Simulation summary

Crystal  Space group  Case  Functional  Remark  Result
extra oxygen atom in an interstitial position near the (001) Si/SiO2 boundary (atomistic model 3)  -  d = 0.1 Å into Si from interface 1, 2-fold Si coordination for q = 0, 2-fold for q = -2  HISS  one site in one model; shallow levels aren't counted  stable charge state throughout the Si band gap 0.00 e
low-density a-InGaZnO4 (ρ = 5.53 g/cm³)  -  O atom (bonded to 2 In and 2 Zn; 3.65 Å from the defect) at an O vacancy holding two H (charge 0; as two H on metals; the missing O was bonded to 3 In and 1 Ga; nearest metals Ga at 1.9 Å, In at 2.3 Å, In at 2.4 Å, In at 2.8 Å and Zn at 3.3 Å)  r2SCAN  not checked against measurements; a learned potential made the glass; includes a lasting rearrangement of the glass; with the core hole its sign may differ  initial-state O 1s binding energy relative to the average for oxygen in the defect-free film -0.38 eV; initial-state O 1s core-level shift (CLS) from the same atom's binding energy in the pristine structure -0.27 eV
HfHCpCl adsorbed on Hf/N-terminated HfN(100)  -  -  RPBE//rev-vdW-DF2  the same calculation in rev-vdW-DF2 missed its lab check  formation energy (reference phases: Hf(s), CH4(g), HCl(g), H2(g)) 2.97 eV
initially adsorbate-free W(110) slab with Cl added at an areal density of 7.1 nm⁻²  -  recoil ejection of W from the surface, outward normal recoil of W (10 W-W, 2 W-Cl surface bonds, depth 1.93 Å below the top atom), cell area 0.85 nm², 0 K  r2SCAN  this method missed its lab check on differences between elements' cohesive energies; the free atom's calculated spin isn't the real one's  energy to remove a neutral W atom to infinity without relaxation 9.20 eV
R-3c α-Ga2O3 with 1.56% Mo_Ga (Mo concentration 6.5×10²⁰ cm⁻³)  -  periodically repeated neutral dopants, lattice constants fixed at the undoped r2SCAN values, no SOC  TASK on r2SCAN geometries  not checked against measurements  Mo share of the CB edge 0.2 %; CBM spin splitting (minority − majority) 0.019 eV
F-doped 2H-MoS2 (P63/mmc) with 1% of S sites substituted (3.7×10²⁰ cm⁻³)  -  3D bulk layered phase, charge-neutral ordered dopants, undoped r2SCAN+rVV10 cell, dopant site with only a mirror plane (m), no spin-orbit  TASK on r2SCAN+rVV10 geometries  not checked against measurements; another form is close in energy, and other methods may prefer it  energy of the conduction valley at K relative to the valley between Γ and K (undoped host) -0.071 eV
4H-SiC  P63mc  complex of a C-on-Si antisite defect and a Mg atom occupying a Si lattice site, 4H polytype, charge +1, spin 3/2, on the hexagonal site of Si and the quasi-cubic site of Si, about Cs symmetry, nucleus: C with 3 Si at 1.85 to 1.86 Å and 1 Mg at 2.13 Å, 3.15 Å from the atom with the most spin, mean of 2 alike  DD-PBE0 on HSE06 geometries  -  ¹³C Fermi contact term a 11.8 MHz; dipolar ¹³C hyperfine coupling constant T (A∥ = a_iso + 2T) 12.7 MHz; Voronoi spin population of the atom 0.408 electrons
a shorted capacitor of polar (Pca21) Hf0.5Zr0.5O2 (111) between Ru(0001) electrodes  -  6 cation planes thick, ordered alloy, hcp Ru strained to fit the film, abrupt single-domain model, polarization counted from cubic fluorite, with Mg in place of all the outermost cations and 1 O removed for each outermost cation at its top interface, polarized away from the top interface  r2SCAN+rVV10  not checked against measurements  zero-field Pz of the mid-film structure (cubic fluorite reference) 22.8 μC cm⁻²; D (mid-film) 19.8 μC cm⁻²; out-of-plane strain at the film center relative to bulk with the same in-plane lattice parameters 0.2 %; bulk value of the average out-of-plane cation–anion polar shift 0.17 angstrom
α-cristobalite SiO2(101) with 4.9 single silanols per nm²  -  O atom (in ClHOSb; bonded to H and Sb; accepting an H bond from O, donating an H bond to O) of the adsorbed product of the step O-SbCl2* + H2O → O-SbCl(OH)* + HCl (earlier: SbCl3 binds at O-H and loses Cl as HCl), coverage 0.61 per nm²  r2SCAN on r2SCAN+rVV10 geometries  the product may have lower forms  Bader charge on O in the ground state -1.26 e
single chromium adatom at an A-type step, with its square microfacet, on Ru(0001)  -  -  r2SCAN+rVV10  this method missed its lab check on barriers; functionals disagree on its spin; the slab's magnetism may be an artefact  upper-terrace surface diffusion activation energy, hop mechanism 0.172 eV; edge-diffusion activation barrier at the lower step edge (hop mechanism) 0.495 eV; descent saddle-point energy for the exchange mechanism, relative to the upper-edge adsorption site 0.695 eV; ΔEES for the exchange mechanism, ETS(descent) − ETS(terrace) 0.709 eV
a-InGaO (In:Ga = 2:1)  -  O atom (neighbours Ga at 1.86 Å (which has 4 O), In at 2.11 Å (5 O), In at 2.29 Å (6 O), In at 2.39 Å (7 O)), no defects, quench #8, broadening = 1 eV, energy calibrated to expt. ZnO peak  r2SCAN with a full core hole  not checked against measurements; a learned potential made the glass  oxygen K-edge photoabsorption cross section at peak 1 of 4 1.11 Mb; σ_peak (O K-edge, 2nd of 4 peaks) 0.61 Mb; peak absorption cross section σ_peak at the oxygen K edge (3rd peak out of 4) 0.75 Mb; O K-edge absorption cross section at the 4th of 4 peaks 0.48 Mb
shorted metal-ferroelectric-metal structure of Pca2_1 ZrO2(001) with N-terminated TiN(111) as top and bottom electrodes  -  d = 8 cation planes, B1-phase TiN strained to be commensurate with the film, one domain, abrupt junctions, P referred to the cubic fluorite parent phase  PBEsol with a finer k-mesh on r2SCAN+rVV10 geometries  the same calculation in HSE06 missed its lab check; an electrode reconstructed  electron barrier Φe at the interface with negative bound polarization charge 2.08 eV; conduction-band offset from the electrode Fermi level (P toward the interface) 3.60 eV; EF − EV at the interface that the polarisation points away from 1.81 eV; depth of the valence-band maximum below the electrode Fermi level (P toward the interface) 0.28 eV
Ge(100)-(2×1) with every dimer capped by one OH and one H, the OH groups aligned on one side of the row  -  Cl atom (bonded to Ge of the surface; accepting an H bond from O) of reacted HfCl4 (split into Cl3HHfO (with OH from the slab, on O) and Cl (on Ge)), adsorbed at a surface density of 0.78 × 10¹⁴ per cm²  PBEsol ΔSCF on r2SCAN+rVV10 geometries  its lab check passed, but had no case like this; other products may be lower  Cl 2p3/2 core-level binding energy (CLBE, from the surface's pre-adsorption vacuum level, aligned to one measured peak) 203.41 eV
reaction H2* + Cl* → HCl* + H* on Ni-terminated δ-Ni2Si(100) (axes b < a < c) precovered with 5.7 Cl per nm²  -  surface cell area 1.05 nm²  harmonic transition-state theory on RPBE//rev-vdW-DF2  an adsorbed state may be short-lived  log10 of the site-normalized backward rate constant in s⁻¹ at unit coverages, 300 °C 7.3
the aqueous cleavage of the Si-Si bond of Si(OH)3-SiH(SiH3)2 (a cluster model of silicon) by water  -  3 further explicit waters, in pure water, an alternative to the lowest path found, associative path  ωB97M-V/C-PCM//B3LYP-D4  this method missed its lab check  ΔG‡ at 25 °C (maximum rise in G from the reactants or any prior minimum) 100.6 kJ mol⁻¹
reaction Ir(EtCp)(cod)* → Ir(cyclo[CCH2CH2CHCHCH2CH2CH])(EtCp)* + H* on Ir(111) precovered with 5.6 CO per nm²  -  1.61 nm² cell, cod: 1,5-cyclooctadiene  optB88-vdW//rev-vdW-DF2  the same calculation in rev-vdW-DF2 missed its lab check on clean surfaces' barriers; the barrier may be too high, as the path starts above the reactants' lowest state; any barrier to entering the layer is left out  transition-state energy relative to the gas-phase reactant -0.47 eV
c-BN  -  N-on-B antisite defect, total magnetic moment 0 μB for q = +2 and 1 μB for q = +1  HSE06  -  configuration-coordinate difference ΔQ between the q = +2 and q = +1 equilibrium geometries 1.70 amu^½ Å; largest single-atom relaxation between charge states +2 and +1 0.30 angstrom
a-InGaO (In:Ga = 1:5)  -  Ga atom (bonded to 4 O; 2.52 Å from the defect) at interstitial H (charge +1; as a hydroxyl; nearest metals Ga at 2.5 Å, In at 2.6 Å, Ga at 2.6 Å, In at 2.6 Å and Ga at 2.7 Å)  r2SCAN  such values missed their lab check; a learned potential made the glass  ⁷¹Ga C_Q 22.1 MHz; η (EFG) 0.23
monoclinic (P21/c) HfO2 with Ho on 18.8% of the cation sites and compensating vacancies on 4.69% of the O sites  -  stress-free, one quasi-random Hf26Ho6O61 cell  r2SCAN+rVV10  -  mean atomic charge of Ho from Bader analysis 2.20 e; mean atomic charge of Hf from Bader analysis 2.71 e; mean atomic charge of O from Bader analysis -1.37 e
gaseous GeCl(OH)3  -  name: chlorotrihydroxygermane  binary-encounter-Bethe (BEB) theory on G0W0 levels//ωB97X-D3(BJ)  not checked against measurements  electron-impact ionisation rate coefficient for Maxwellian electrons at kT = 2 eV 1.2e-16 m³/s; electron-impact ionisation rate coefficient for Maxwellian electrons at kT = 3 eV 1.4e-15 m³/s; electron-impact ionisation rate coefficient for Maxwellian electrons at kT = 5 eV 1.1e-14 m³/s; electron-impact ionisation rate coefficient for Maxwellian electrons at kT = 10 eV 6.9e-14 m³/s
baddeleyite (ZrO2)  -  Au atom occupying a Zr lattice site, charge -3, atom: O with 3 Zr at 2.05 to 2.16 Å, 2.4 Å from the defect  HSE06 ΔSCF on r2SCAN geometries  such values missed their lab check  O 1s XPS chemical shift vs. the equivalent site in the defect-free crystal -1.28 eV; O 1s binding energy minus its site-averaged value in the defect-free lattice -1.03 eV
one C atom on free-standing graphene with a Stone-Wales defect  -  -  RPBE-D3(0) on r2SCAN+rVV10 geometries  barely checked against measurements  binding energy at the most stable site (relative to the free atom, positive if bound) 5.84 eV
α-Ga2O3  R-3c  Na on Ga's site  HSE06  this charge state isn't settled  nearest-neighbor Na-O distance (charge state +4) 2.04 angstrom; Δr(Na) from the lattice site, q = +4 0.49 angstrom
zinc-blende Si0.5Ge0.5  -  Mn atom occupying a Si lattice site, an ordered alloy, charge 0, spin 3/2, about C3v symmetry, nucleus: Ge with 3 Si at 2.37 to 2.40 Å and 1 Mn at 2.51 Å, 2.51 Å from the atom with the most spin, mean of 3 alike  r2SCAN on HSE06 geometries  may be spin-contaminated; sensitive to the k-mesh; the isotropic part lacks core polarization  isotropic component of the germanium-73 hyperfine tensor 12.7 MHz; uniaxial part (A∥ − A_iso)/2 of the Ge-73 hyperfine tensor 3.30 MHz
one adsorbed F atom on an Au(111) substrate  -  -  PBEsol  the same calculation in r2SCAN+rVV10 missed its lab check on barriers  minimum activation energy for surface diffusion by hopping 0.078 eV
reaction TiCpCl* → TiCl* + (Cp)* on Si/Ti-terminated Ti5Si3(0001)  -  -  r2SCAN+rVV10//rev-vdW-DF2  the same calculation in rev-vdW-DF2 missed its lab check; run without spin, with rev-vdW-DF2's change with spin added; the program warned about an electronic state; the saddle has no imaginary mode on a rigid slab  activation energy from the adsorbed reactant 0.83 eV
amorphous In-Zn oxide (In:Zn = 1:3)  -  O atom (bonded to 4 Zn; 4.00 Å from the defect) at interstitial H (charge +1; as a hydroxyl; nearest metals Zn at 2.3 Å, Zn at 2.4 Å, In at 2.7 Å, Zn at 2.9 Å and Zn at 3.2 Å)  r2SCAN  such values missed their lab check; a learned potential made the glass; includes a lasting rearrangement of the glass  oxygen-17 quadrupolar coupling C_Q -1.76 MHz; η (EFG) 0.82
film of HfO2 on SiO2-covered Si(001)  -  O atom (bonded to 2 Si at 1.60 to 1.75 Å with an angle of 160°; 3.3 Å from the defect's centre; 0.1 Å into the Si from the Si/SiO2 interface at the channel's upper face) at interstitial H (charge -1; 0.9 Å into the Si from the Si/SiO2 interface at the channel's upper face) in a stack  PBEsol ΔSCF on HSE06 geometries  atoms' shifts narrowly missed their lab check; one small model of the interface; includes this model's interface dipole  shift in the oxygen 1s binding energy from its average in the interior of the amorphous SiO2 on the channel's upper face in the structure without the defect -2.22 eV; ΔEIS(O 1s) relative to the mean line in defect-free amorphous SiO2 on the channel's upper face -1.00 eV; final-state ΔEB of O 1s relative to the mean line in amorphous SiO2 on the channel's upper surface without the defect -1.22 eV
AlH3(N(CH3)3) adsorbed on Al-terminated Al3Ti(110) precovered with 3.6 N(CH3)2 per nm²  -  surface cell area 1.4 nm²  RPBE//rev-vdW-DF2  the same calculation in rev-vdW-DF2 missed its lab check on clean surfaces; an adsorbed state may be short-lived; it may split as it lands  surface binding energy of the adsorbate, Eb (negative if bound) 0.17 eV
hexagonal La2O3  -  Zn atom occupying a La lattice site, net charge +1, S = 1 spin state, roughly Cs-symmetric  PBEsol on HSE06 geometries  a lower, rearranged state exists  net spin magnetization summed over all La sites -0.02 electrons; net spin magnetization summed over all O sites 2.02 electrons; net spin magnetization summed over all Zn sites 0.00 electrons
β-Si3N4(0001) surface with 6.0 NH2/nm² and 6.0 NH/nm²  -  reaction N-GaMe2* + NH3 + NH3 → N-GaMe(NH2)* + CH4 + NH3 (co-reactant's ligand exchange; following N-H* + GaMe3 → N-GaMe2* + CH4; the grafted Ga is bonded to one N and one NH2 of the surface), 1.50 nm² supercell  HSE06-D3(BJ)//r2SCAN+rVV10 with a ωB97M-V cluster correction  not checked against measurements; other bonds change too  E(separated products) − E(separated reactants) -0.46 eV; product desorption energy, both gaseous products 0.32 eV
amorphous Ga-Zn oxide (Ga:Zn = 2:1)  -  O atom (bonded to 2 Ga and 1 Zn; 3.91 Å from the defect) at an O vacancy holding one H (charge -1; as H on metal; the missing O was bonded to 3 Ga; nearest metals Ga at 1.5 Å, Ga at 1.7 Å, Ga at 2.1 Å, Zn at 3.6 Å and Ga at 3.6 Å)  LAK on r2SCAN geometries  such values missed their lab check; a learned potential made the glass; metals trap two of the electrons  oxygen-17 quadrupolar coupling C_Q 4.61 MHz